First-principles data

## V₉O₂₂ (space group P1̄)
r²SCAN+U results
cell volume per atom: 12.3 Å³ per atom

## Fe3Ir5 (space group Cmmm)
r²SCAN results
modulus of rigidity: 140 GPa
E-modulus: 359 GPa

## KGe₃As₃ (space group Pbam)
r²SCAN results
ΔE_f: -0.27 eV/atom

## TiSi (space group Fm3̄m)
r²SCAN results
D_calc: 3.83 g/cc
cohesive energy (E_coh): 5.13 eV/atom
total density of states (TDOS) at E_F: 0.212 per eV per atom
measured: TiSi (Pnma): density 4.21 g/cm³ (X-ray)

## BaTeSe₂ (space group Pm)
r²SCAN+rVV10 results
ΔE_f: -1.23 eV/atom

## ZrNiAu (space group Pnma)
r²SCAN results
ΔE_f: -0.50 eV/atom

## CdInSbTe (space group R3m)
r²SCAN+rVV10 results
D_calc: 5.70 g/cc
energy above the convex hull of competing phases: 18 meV per atom
cohesive energy (E_coh): 2.64 eV/atom

## PKU-5 (Al4B6O15), (02-21) surface
r²SCAN results
surface energy σ: 1.20 J/m²

## SmErO₃ (100) surface (space group Pnma)
r²SCAN+rVV10 results
remark: about 0.4 eV more on a face of like energy; 4f levels left out
CBM depth below vacuum (semi-local functional): 0.62 eV
semilocal ionisation potential IP = E_vac − E_V: 6.00 eV

## orthorhombic perovskite CaZrO₃ (201) surface
r²SCAN results
remark: may be polar
surface energy σ: 1.69 J/m²

## η-TiNi₃ (0001) surface (space group P6₃/mmc)
RPBE results
RPBE ΔE_ads(*O): -0.82 eV

## fresnoite (Ba₂TiSi₂O₈)
G0W0 from r²SCAN results
one-shot GW band gap: 7.07 eV

## HgZnPb2Sb4 (space group I-4)
r²SCAN+rVV10 results
incompressibility: 43 GPa

## Pb₁₈PdTiO₂₂ (001) surface (space group I4)
r²SCAN+rVV10 results
surface energy σ: 0.25 J/m²

## Li₄YAs₂ (space group R3̄m)
r²SCAN results
cell volume per atom: 16.9 Å³ per atom

## Zr₂TiO₆ (space group P4₂/mnm), substitutional Y impurity at the Ti site
the study of a defect (r²SCAN, against HSE06's band edges, with one trapped carrier's self-interaction removed) results
defect formation energy E_f (E_F at midgap, most favorable chemical potentials): 0.71 eV

## Sr₄SnN₄ (space group P1̄)
r²SCAN+rVV10 results
computed band gap: 1.03 eV

## Bi2Mo3O12 (space group P21/c), interstitial Co
the study of a defect (r²SCAN, against HSE06's band edges) results
defect formation energy E_f (E_F at midgap, most favorable chemical potentials): 0.03 eV
midgap interstitial formation energy E_form relative to the elemental phase: -1.07 eV

## BiScO₄ (space group P2/c)
an optimally tuned hybrid (PBE-based, with a spin-orbit correction) results
computed smallest vertical gap minus fundamental gap at the optimally tuned hybrid level: 0.03 eV

## Pd4PbGeAs2 (space group Imm2)
r²SCAN+rVV10 results
total magnetic moment per atom: 0.00 μB/atom

## Ag₂CdGeTe₂S₂ (space group C2)
HSE results
computed lowest direct bandgap: 1.11 eV
computed fundamental gap including spin–orbit effects: 1.01 eV

## L12 TaIr3 (space group Pm-3m)
r²SCAN results
modulus of rigidity: 230 GPa
E-modulus: 567 GPa

## Pr₃GaO₆ (space group Cmc2₁)
r²SCAN+rVV10 results
remark: 4f moments left out
total magnetic moment per atom: 0.00 μB/atom

## Mg2HgTe3 (space group I-4m2)
r²SCAN results
modulus of rigidity: 14 GPa
E-modulus: 36 GPa

## SnSb₃ (101̄4) surface (space group R3m)
r²SCAN+rVV10 results
surface energy σ: 0.48 J/m²

## RaIn2P2 (space group P63/mmc)
HSE results
total magnetic moment per atom: 0.00 μB/atom

## ScMoB2 (space group Amm2)
r²SCAN results
cell volume per atom: 11.4 Å³ per atom

## Mg₇Tl₅ (space group Cmmm)
r²SCAN results
cell volume per atom: 23.6 Å³ per atom

## Ta₂OsB₂ (space group P4/mnc)
r²SCAN results
cell volume per atom: 11.9 Å³ per atom

## ScNi5 (space group P6/mmm)
r²SCAN results
total magnetic moment per atom: 0.32 μB/atom

## Zr2CoCuGe2 (space group Pmc21)
r²SCAN results
maximum local magnetic moment: 1.27 μB
magnetization: 0.00 T
magnitude of the spin polarisation of the Fermi-level density of states: 0.00 %
min(E_non-FM) − E_FM: -49 meV per magnetic atom

## GdHO (space group F4̄3m)
r²SCAN results
modulus of rigidity: 74 GPa
E-modulus: 187 GPa